Calculated properties

At the r2SCAN-D4//ωB97X-D3(BJ) level, the gas-phase dissociative ionization e⁻ + RuH(hfac)(CO)2 → RuH(hfac)(CO) + CO⁺ + 2 e⁻ (hfac: hexafluoroacetylacetonato) (remark: not checked against measurements) shows a 0 K thermochemical limit for the reaction of 16.45 eV. According to B2GP-PLYP-D3(BJ)//ωB97X-D3(BJ), the gas-phase dissociative ionization e⁻ + Fe(CO)3(thf) → Fe(CO)3⁺ + THF + 2 e⁻ (thf: tetrahydrofuran) (remark: not checked against measurements; spin-contaminated) has a 0 K thermochemical limit for the reaction of 7.94 eV. According to r2SCAN-D4//ωB97X-D3(BJ), the gas-phase dissociative ionization e⁻ + Se(NH2)(NEt2) → Se(NH2) + NEt2⁺ (rearranged) + 2 e⁻ (remark: not checked against measurements) has a 0 K thermochemical limit for the reaction of 6.95 eV. According to B2GP-PLYP-D3(BJ)//ωB97X-D3(BJ), the gas-phase dissociative ionization e⁻ + Co(acac)(CO) → Co(CO)⁺ + acac + 2 e⁻ (acac: acetylacetonato) (remark: not checked against measurements) has a 0 K thermochemical limit for the reaction of 11.59 eV. At the CCSD(T)//ωB97X-D3(BJ) level, the gas-phase dissociative electron attachment e⁻ + AsH(NEtMe)2 → As(NEtMe)2 + H⁻ (remark: not checked against measurements) shows a 0 K thermochemical limit for the reaction of 2.18 eV. At the CCSD(T)//ωB97X-D3(BJ) level, the gas-phase ion-pair formation e⁻ + NbEtF4 → NbEtF3⁺ + F⁻ + e⁻ (remark: not checked against measurements) shows a 0 K thermochemical limit for the reaction of 9.38 eV. At the ωB97M-V//ωB97X-D3(BJ) level, the gas-phase ion-pair formation e⁻ + SeMe(SMe) → SeMe⁻ + SMe⁺ (rearranged) + e⁻ (remark: not checked against measurements) shows a 0 K thermochemical limit for the reaction of 8.54 eV. According to CCSD(T)//ωB97X-D3(BJ), the gas-phase dissociative ionization e⁻ + W(CO)3(NH3) → W(CO)2(NH3) + CO⁺ + 2 e⁻ (remark: not checked against measurements) has a 0 K thermochemical limit for the reaction of 16.89 eV. According to B2GP-PLYP-D3(BJ)//ωB97X-D3(BJ), the gas-phase dissociative electron attachment e⁻ + Sc(NH2)(OiPr)2 → Sc(OiPr)2 + NH2⁻ (remark: not checked against measurements) has a 0 K thermochemical limit for the reaction of 3.58 eV. According to CCSD(T)//ωB97X-D3(BJ), the gas-phase dissociative electron attachment e⁻ + GaMe2(nBu) → GaMe2⁻ + nBu (remark: not checked against measurements) has a 0 K thermochemical limit for the reaction of 2.09 eV. According to B2GP-PLYP-D3(BJ)//ωB97X-D3(BJ), the gas-phase ion-pair formation e⁻ + Co(acac)(CO) → Co(CO)⁺ + acac⁻ + e⁻ (acac: acetylacetonato) (remark: not checked against measurements) has a 0 K thermochemical limit for the reaction of 8.78 eV. At the PBE0-D3(BJ)//ωB97X-D3(BJ) level, the gas-phase dissociative ionization e⁻ + ZnCl(NMe2) → ZnCl + NMe2⁺ (rearranged) + 2 e⁻ (remark: not checked against measurements) shows a 0 K thermochemical limit for the reaction of 8.56 eV. At the r2SCAN-D4//ωB97X-D3(BJ) level, the gas-phase dissociative ionization e⁻ + GaCl2(iPr-amd) → GaCl2⁺ + iPr-amd + 2 e⁻ (iPr-amd: N,N'-diisopropylacetamidinato) (remark: not checked against measurements) shows a 0 K thermochemical limit for the reaction of 12.33 eV. According to CCSD(T)//ωB97X-D3(BJ), the gas-phase dissociative electron attachment e⁻ + AsMe2(NEtMe) → AsMe2 + NEtMe⁻ (remark: not checked against measurements) has a 0 K thermochemical limit for the reaction of 1.85 eV. According to r2SCAN-D4//ωB97X-D3(BJ), the gas-phase dissociative ionization e⁻ + MoO2H(iPr-amd) → Mo(O)H(iPr-amd)⁺ + O + 2 e⁻ (iPr-amd: N,N'-diisopropylacetamidinato) (remark: not checked against measurements) has a 0 K thermochemical limit for the reaction of 12.90 eV. According to CCSD(T)//ωB97X-D3(BJ), the gas-phase dissociative electron attachment e⁻ + Pt(O2CH)2 → Pt(O2CH)⁻ (rearranged) + O2CH (remark: not checked against measurements) has a 0 K thermochemical limit for the reaction of 2.50 eV.